Computed values

## amorphous Al2O3 network, reaction Al-O + CH3OH → Al-OCH3 + H-O of one molecule with one Al-O bond, final state of the reaction at one typical site: 1.77 Å bond, attacked Al with 5 O neighbors, leaving O with 3 Al neighbors, angles to the bond 127° and 130°
r²SCAN+rVV10 results
remark: a learned potential made the glass; other bonds change too; the molecule splits at another bond first
partial charge of the attacked aluminum from Bader analysis: 2.49 e
QTAIM charge of the leaving O atom: -1.48 e
q_Bader(O of the molecule): -1.43 e
AIM charge on the hydrogen atom being transferred: 0.63 e